Computed values

compound & space group & theory & density of states within about 0.2 eV of the Fermi level [states/eV per atom] \\
\hline
BeP & C2/m & HSE06 & 0.113 \\